First-principles data

PBEsol gives Al₂InPSb₂ [Imm2] a highest Γ-point phonon frequency of the simulation cell of 419.3 cm^-1.
rigid-ion Morse (force field) predicts that ordered Sn₀.₅Ge₀.₂₅Si₀.₂₅O₂ [C2/m] has a volume per atom of 10.4 Å3/atom.
HSE06 predicts that Ti3W3Al2C4 [P-3m1] has a ΔHf of -0.42 eV per atom.
HISS gives Fe₂PdPt [P4/mmm] (+1.6% isotropic strain within the (001) plane) (remark: doubtful: it relaxed to a cell whose proportions differ from the given one's by over 8%) a volume per atom of 15.0 Å3/atom.
HSE06 predicts that CsAcOSe [R3m] has a calculated band gap Eg of 2.66 eV.
LDA predicts that OsSSb [P2₁/c] has a volume per atom of 17.9 Å3/atom.
r2SCAN+rVV10 predicts that Sc2Nb2SnGe [Imma] has an electronic density of states near the Fermi level (within about 0.4 eV) of 0.731 states/eV per atom.
PBEsol predicts that CNb₂Zn [P6₃/mmc] (+2% isotropic strain within the (101̄0) plane) has a frequency of the lowest Γ-point optical mode (negative values denote imaginary frequencies) of 63.82 cm^-1.
AM05 gives Sc₂Te [P4/nmm] a bulk elastic modulus of 59 GPa.
vdW-DF-cx gives Ag₂CuMo₂ [I4mm] (+1.6% uniaxial deformation along [001]) an electronic density of states near the Fermi level (within about 0.2 eV) of 0.699 states/eV per atom, an elastic strain energy of 1.847 meV/atom and a uniaxial stress (tension positive) of 2.151 GPa.
r2SCAN predicts that CoSiTi [P6₃mc] has an electronic density of states near the Fermi level (within about 0.2 eV) of 0.810 states/eV per atom, a Drude ħω_p (rms average over x, y and z) of 3.299 eV, an intraband plasma energy for polarisation parallel to the basal plane of 3.101 eV, a bare c-axis plasma frequency ωp,c of 3.663 eV, an orientationally averaged ρλ figure of merit of 12.91 10⁻¹⁶ Ω m² and a basal-plane ρλ of 14.77 10⁻¹⁶ Ω m².
LDA predicts that tantalum digermanide (TaGe₂) [Fddd] has an electronic density of states near the Fermi level (within about 0.2 eV) of 0.388 states/eV per atom.
PBEsol gives AgSiZr₂ [P4/mmm] a volume per atom of 18.0 Å3/atom.
PBEsol gives AgO₂Sc [P6₃/mmc] (-0.5% isotropic strain within the (0001) plane) a directional harmonic mean hole mass ⟨1/mh*⟩⁻¹ of 1.395 m_0, an elastic strain energy of 0.618 meV/atom and an average in-plane stress (tensile positive) of -1.204 GPa.
HSE06 gives CuHfZn₂ [F4̄3m] a bulk elastic modulus of 116 GPa.
PBEsol predicts that ordered Ga₀.₇₅Al₀.₂₅As₀.₇₅Sb₀.₂₅ [R3m] (remark: without LO-TO splitting) has a highest phonon wavenumber at q = 0 (without LO–TO splitting) of 336 cm^-1.
LDA predicts that Ag₂AlBSe₃Te [P1] has a conduction-band effective mass of 0.14 m_0.
HSE06 predicts that C₂O₆SrZn [R3̄] (-0.75% isotropic strain within the (101̄0) plane) has a calculated lowest direct bandgap of 6.785 eV, an elastic strain energy of 0.532 meV/atom and an average in-plane stress (tensile positive) of -0.977 GPa.
PBEsol gives Br₆CdPb [R3̄] a ΔHf of -0.68 eV per atom.
HISS predicts that Cu₂ILa₂ [P6̄m2] (at the lattice parameters of La₂Ni₂I) has an electronic density of states near the Fermi level (within about 0.2 eV) of 0.601 states/eV per atom.
HSE06 predicts that ordered In₀.₅GaAl₀.₅O₃ [R3̄] (+0.75% isotropic strain within the (0001) plane) has a calculated lowest direct bandgap of 4.434 eV.
MS-PBEl predicts that Al₂Co₃W [P4/mmm] has an electronic density of states near the Fermi level (within about 0.2 eV) of 0.385 states/eV per atom.
MACE-MPA-0 (machine-learned potential) gives Cs₂Se₄TlV [I4̄2m] (1 GPa) a volume per atom of 34.6 Å3/atom.
vdW-DF3-opt1 gives Co₂CsP₂ [I4/mmm] an electronic density of states near the Fermi level (within about 0.2 eV) of 0.443 states/eV per atom.